DFT results

## SiMe3Cl adsorbed on GaN(10-10), with one OH on each top Ga and one H on each top N, coverage 1.01 per nm², reacted: split into SiC3H10O (with OH from the surface, unbound) and Cl (on Ga), 1 Si-Cl bond opened
rev-vdW-DF2//r2SCAN+rVV10 results
remark: not checked against measurements; other products may be lower
reactive adsorption energy from the gas (negative if exothermic): -1.14 eV

## diamond cubic silicon, Te at a substitutional site adjacent to Sb at a substitutional site, total spin moment of 1 μB in the +2 charge state and 0 μB in the +1 charge state
DD-r2SCAN + one-dimensional multiphonon theory with HSE06 coupling results
remark: it has rearranged away from the named sites; the pair isn't bound at some charges; one vibration describes it poorly; such values missed their lab check badly, and real capture can be far faster
direct multiphonon capture cross-section at 300 K (hole capture at charge +1): 1.1e-16 cm²

## amorphous indium-zinc oxide (1:5 In:Zn), O atom (neighbours Zn at 1.96 Å (which has 4 O), Zn at 1.97 Å (4 O), Zn at 2.08 Å (4 O), Zn at 2.18 Å (3 O); 2.72 Å from the defect) at an O vacancy (charge 0; the missing O was bonded to 4 Zn; nearest metals Zn at 1.4 Å, Zn at 1.7 Å, Zn at 2.1 Å, Zn at 2.5 Å and Zn at 3.6 Å), 1 eV broadening applied, energy calibrant: measured ZnO peak
LAK with a full core hole on r2SCAN geometries results
remark: not checked against measurements; a learned potential made the glass
peak cross-section of the O K-edge absorption (1st of 2 peaks): 1.18 Mb
peak cross-section of the O K-edge absorption (2nd of 2 peaks): 0.50 Mb

## RuH₂(PF₃)₃ + SiH₂Cl₂ → RuH₃(SiHCl₂)(PF₃)₃ (gas phase, oxidative addition)
ωB97X-D3(BJ) results
Hirshfeld charge on the Ru in the product: 0.01 e

## hydroxylated (0001) surface of α-Al₂O₃ with a bridging OH density of 15.3 nm⁻², B atom (in BCl; bonded to Cl, and to 3 O of the surface) of the adsorbed product of the step O-H* + O-BCl2* → (O)2BCl* + HCl (earlier: BCl3 binds at O-H and loses Cl as HCl), surface concentration Γ = 0.73 nm⁻²
HSE06 ΔSCF on r2SCAN+rVV10 geometries results
remark: its lab check passed, but had no case like this; the product may have lower forms
core-level B 1s binding energy (from the vacuum level of the adsorbate-free surface, calibrated to one measured line): 196.56 eV

## uncharged 180° domain wall in an SnS-type monolayer of GeSe, at +4% strain along the armchair axis with the other axis held, started between two rows, two walls per 6 cells
DFT (PBEsol) results
remark: not checked against measurements; the wall may be at a saddle, and functionals differ widely
wall energy (negative if stripes are preferred): 58.74 meV/Å
peak polar displacement between the walls as a share of the uniform layer's: 0.85

## bare W(110), N atom (bonded to 2 C and Zr) of intact adsorbed ZrCp(NMe2)3, coverage 0.88 per nm²
r2SCAN ΔSCF on r2SCAN+rVV10 geometries results
remark: not checked against measurements; partly dissociated, with a bond stretched by over 18%
initial-state part of the N 1s shift (relative to N bonded to 2 C and Zr in gaseous ZrCp(NMe2)3, a mean over 3 such atoms, after adding the adsorbate-free surface's work function): 1.77 eV

## RuF₅(a) → RuF₄(a) + F(a) on the Ru(0001) surface with a preadsorbed oxygen density of 9.8 atoms/nm², periodic surface cell of 1.02 square nanometres
optB88-vdW//rev-vdW-DF2 results
remark: the same calculation in rev-vdW-DF2 missed its lab check on clean surfaces' barriers; it binds differently on the clean surface
energy of the transition state less that on the clean surface, both relative to the gas: 2.94 eV

## wurtzite aluminum nitride (P6₃mc), missing Al atom adjacent to Mg replacing Al, charge -1, spin 3/2, about Cs symmetry, nucleus: Al with 4 N at 1.86 to 1.89 Å, 5.01 Å from the atom with the most spin, mean of 2 alike
PBEsol on HSE06 geometries results
remark: the isotropic part lacks core polarization
isotropic ²⁷Al hyperfine coupling a: -7.59 MHz
axial ²⁷Al hyperfine coupling b (A∥ = a + 2b): 0.33 MHz

## wurtzite AlN doped with Zr (6.25% of cation sites), charge-compensated by cation vacancies (2.08% of cation sites), (0001) layer under equibiaxial strain of +3%, one Al₄₄Zr₃N₄₈ special quasi-random cell, domain-wall-free polarity inversion through the h-BN-like layered structure
DFT (r2SCAN) results
remark: not checked against measurements
switching barrier: 150.7 meV per formula unit
energy of the reversed state relative to the start, with the dopants left in place: 0.1 meV per formula unit
spontaneous polarization (half the charge switched along c): 110.4 μC/cm²

## gas-phase ligand exchange RhCl3 + Si(CH3)3(N(CH3)2) → Rh(N(CH3)2)Cl2 + SiCl(CH3)3
ωB97M-V//ωB97X-D3(BJ) results
remark: not checked against measurements; the saddle lies below the separated products; a ground state's spin is unsure
activation enthalpy at 298 K (from separated reactants, singlet path): -100.9 kJ/mol

## zinc blende SiGe, Tc replacing Si, ordered alloy, ground-state structure in each charge state
hybrid DFT (HSE06) results
remark: not checked against measurements
relaxation volume (charge 0): 2.6 Å³
slope of the formation energy with tensile biaxial strain in the (001) plane (charge 0, minimum over orientations): -24 meV/%
slope of the formation energy with tensile biaxial strain in the (001) plane (charge 0, maximum over orientations): -5 meV/%
slope of the formation energy with tensile strain under uniaxial stress along [110] (charge 0, minimum over orientations): -12 meV/%
slope of the formation energy with tensile strain under uniaxial stress along [110] (charge 0, maximum over orientations): -2 meV/%

## cubic diamond (carbon), vacancy adjacent to S at a substitutional site, spin-1/2 defect with charge -1 in a roughly D_3d configuration
hybrid DFT (HSE06) results
net spin on all the C atoms: 0.84 electrons
net spin on all the S atoms: 0.17 electrons

## N_O near the a-Al₂O₃/a-InGa₃Zn₂O₈ interface, 1.1 Å into the amorphous InGa3Zn2O8 from interface 1, at a site bonded to 2 Ga + 1 In, Fermi level at the VBM of amorphous InGa3Zn2O8, against N2 molecules and O2 molecules
HISS results
remark: one site in one model; includes a wider rearrangement of the stack; not converged with the cell's size; an unsure charge correction; its depth differs with its charge; not checked against measurements
formation energy (charge +4): -6.13 eV

## a-Ga₂O₃, Ga atom (bonded to 5 O; to 4 O without the defect; 3.53 Å from the defect) at interstitial H (charge -1; as H on metal; nearest metals Ga at 1.5 Å, Ga at 2.4 Å, Ga at 3.1 Å, Ga at 3.2 Å and Ga at 3.3 Å)
DFT (r2SCAN) results
remark: not checked against measurements; a learned potential made the glass; usually not the lowest form at this charge; without the cell's charged background, about 0.2 eV higher per unit of positive charge; with the core hole its sign may differ
initial-state Ga 1s binding-energy shift (relative to its element's mean in the defect-free film): -0.14 eV
initial-state Ga 1s binding-energy shift (relative to the same atom without the defect): -0.61 eV

## bulk SiGe (F-43m) in which 1.56% of the germanium sites are occupied by sulfur (impurity density 3.7×10²⁰ cm⁻³), non-SOC calculation, atomically ordered alloy, regular array of charge-neutral dopants, local symmetry -43m, undoped lattice constants from r2SCAN
HSE06 on r2SCAN geometries results
remark: not checked against measurements
theoretical band gap of the undoped host: 1.092 eV

## Pt(CH₂CHCH₂)₂* scission to Pt(CH₂CHCH₂)(CH₂CHCH)* + H* on Si-terminated PtSi (011) (axis convention b < a < c) precovered by 17.7 Pt nm⁻², periodic surface cell of 1.58 square nanometres
rev-vdW-DF2 results
remark: this method missed its lab check on clean surfaces' barriers; DFT didn't follow the whole path; it binds differently on the clean surface
energy of the transition state less that on the clean surface, both relative to the gas: 0.87 eV

## clean Cu(100), intact adsorbed MoO2Cl2, surface concentration Γ = 0.99 nm⁻²
r2SCAN on r2SCAN+rVV10 geometries results
remark: at best metastable, as a reacted form is lower
work function with the adsorbate: 5.12 eV

## reaction Ti(N(CH3)2)Cl* → TiCl* + N(CH3)2* on N/Ti-terminated TiN(100)
RPBE//rev-vdW-DF2 results
remark: an earlier saddle may be higher
activation barrier from the adsorbed reactant: 1.67 eV

## B₂H₆ on the bare (10-10) surface of wurtzite ZnO, undissociated, 0.75 molecules/nm²
r2SCAN+rVV10 results
remark: at best metastable, as a reacted form is lower in r2SCAN+rVV10
net Bader charge on the adsorbate: 0.05 e
vacuum level shift on adsorption: -0.34 eV

## HfZrO₄ (HZO) (Pc), Y replacing Zr adjacent to Y replacing Zr, polar orthorhombic phase, alternating Hf/Zr (001) layers, charge state 0
DFT (r2SCAN) results
remark: such values missed their lab check
initial-state O 1s binding-energy shift from the perfect crystal (one atom 1.1 Å from the defect's centre): -0.88 eV
initial-state O 1s binding-energy shift from the perfect crystal (one atom 1.9 Å from the defect's centre): 0.12 eV
initial-state O 1s binding-energy shift from the perfect crystal (one atom 2.4 Å from the defect's centre): -0.46 eV
initial-state O 1s binding-energy shift from the perfect crystal (one atom 2.8 Å from the defect's centre, the lower in value of 2 sorts there): -0.31 eV
initial-state O 1s binding-energy shift from the perfect crystal (one atom 2.8 Å from the defect's centre, the higher in value of 2 sorts there): -0.20 eV
initial-state O 1s binding-energy shift from the perfect crystal (one atom 3.0 Å from the defect's centre): 2.95 eV

## gas-phase ligand exchange between GeH₂(CH₂CH₃)₂ and Zn(C₂H₅)₂ to form GeH(CH₂CH₃)₃ and ZnH(C₂H₅)
transition-state theory with Eckart tunneling on PW6B95-D3(BJ)//ωB97X-D3(BJ) results
remark: not checked against measurements
log10 of the rate constant in cm³ molecule⁻¹ s⁻¹ (100 °C, high-pressure limit): -34.1
log10 of the rate constant in cm³ molecule⁻¹ s⁻¹ (200 °C, high-pressure limit): -30.3
log10 of the rate constant in cm³ molecule⁻¹ s⁻¹ (300 °C, high-pressure limit): -27.8
log10 of the rate constant in cm³ molecule⁻¹ s⁻¹ (400 °C, high-pressure limit): -26.1

## h-boron nitride, H interstitial adjacent to antisite N on the B sublattice, at the measured lattice, charge -2, spin 1/2, about C1 symmetry, nucleus: H with 1 N at 1.05 Å, part of the defect, 2.74 Å from the atom with the most spin
PBEsol on HSE06 geometries results
isotropic ¹H hyperfine coupling a: 0.26 MHz
axial ¹H hyperfine coupling b (A∥ = a + 2b): 7.31 MHz
net spin on the atom (in its Voronoi cell): 0.021 electrons

## rutile TiO2 (P42/mnm), Ni on Ti's site, charge +1, spin 1/2, about C1 symmetry, nucleus: O with 1 Ni at 1.88 Å and 2 Ti at 1.90 to 2.07 Å, 2.62 Å from the atom with the most spin
PBEsol on HSE06 geometries results
remark: this charge is never the stable one; the ground state is unsure
isotropic ¹⁷O hyperfine coupling a: -0.85 MHz
axial ¹⁷O hyperfine coupling b (A∥ = a + 2b): -2.83 MHz
quadrupole coupling eQVzz/h of ¹⁷O: -6.53 MHz
net spin on the atom (in its Voronoi cell): 0.013 electrons

## vapor-phase conversion of Ru(CO)₃ and N₂O to RuO(CO)₃ and N₂ via oxygen transfer
ωB97M-V//ωB97X-D3(BJ) results
remark: spin-contaminated
Eckart tunneling factor at the highest transition state (100 °C): 1
Eckart tunneling factor at the highest transition state (200 °C): 1
Eckart tunneling factor at the highest transition state (300 °C): 1
Eckart tunneling factor at the highest transition state (400 °C): 1

## monoclinic zirconia (P2₁/c), Pd replacing Zr, spin-polarized, total moment 1 μB at charge state -1 and 0 μB at charge state -2, not the lowest-energy structure but a metastable one at charge state -2
DFT (r2SCAN) results
remark: a lower electronic state was found; such energies were too low in their lab check
vertical emission energy if radiative (electron capture at charge -1): 0.56 eV
vertical photoionization energy (electron release from charge -2): 2.40 eV

## cubic RhAl (rhodium aluminide) (Pm-3m), dissolved Ni, element-rich limits at μ_i = μ_i(pure element) or where a vacancy formation energy reaches zero, other compounds neglected
PBEsol on r2SCAN geometries results
remark: the same calculation in r2SCAN missed its lab check
equilibrium activation energy of diffusion by Al vacancies, from its most stable site (Rh-rich): 3.10 eV
equilibrium activation energy of diffusion by Al vacancies, from its most stable site (Al-rich): 7.27 eV

## interstitial H atom in the subsurface layers of the Al/Ru-terminated RuAl(110) slab, 1.3 hydrogen atoms per nm², in the most stable of the sites lying up to 2.15 Å under the surface
RPBE on rescaled rev-vdW-DF2 geometries results
remark: the same calculation in rev-vdW-DF2 missed its lab check on pure metals
absorption energy (H taken from gaseous ½ H2, negative if exothermic): 0.47 eV
energy relative to H on the surface: 1.02 eV

## Al GB diffusion in fcc Ir (along the Σ3(111)[1-10] STGB)
DFT (r2SCAN) results
remark: this method missed its lab check
energy of the substitutional Al above the most stable state of Al there: 0.00 eV
energy of the pair of substitutional Al and a vacancy on Ir sites above the most stable state of Al there: 1.20 eV

## hexagonal MoP (molybdenum phosphide) (P-6m2), K diffusing by the vacancy mechanism, substitutional on the Mo site, paired with V_Mo
PBEsol on r2SCAN geometries results
remark: not checked against measurements; a structure wasn't relaxed in its final electronic state; an upper bound; activation energies built on it missed their lab check
migration barrier (within the (001) plane): 4.05 eV
upper bound on the migration barrier (in all three dimensions): 5.68 eV
top of the highest hop in which the guest moves (above the lowest guest-vacancy pair): 0.65 eV

## OH-covered a-SiO₂ with 4.1 OH nm⁻², reaction O-H* + O-Ni(iPr-amd)* → (O)2Ni* + HiPr-amd (later ligand exchange; following O-H* + Ni(iPr-amd)2 → O-Ni(iPr-amd)* + HiPr-amd; the grafted Ni is bonded to one O of the surface; iPr-amd = N,N'-diisopropylacetamidinato), 1.45 nm² simulation cell
r2SCAN+rVV10 results
remark: one patch of a glass that a learned potential made
zero-point correction to the activation barrier: -0.09 eV

## monoclinic hafnium oxide (P2₁/c), Cd replacing Hf, charge -1, spin 1/2, about C1 symmetry, nucleus: O with 2 Hf at 2.08 to 2.13 Å, 1 O at 2.39 Å and 1 Cd at 2.46 Å, with the most spin
PBEsol on HSE06 geometries results
remark: this charge is never the stable one
isotropic ¹⁷O hyperfine coupling a: -22.7 MHz
axial ¹⁷O hyperfine coupling b (A∥ = a + 2b): -80.0 MHz
quadrupole coupling eQVzz/h of ¹⁷O: -9.10 MHz
net spin on the atom (in its Voronoi cell): 0.524 electrons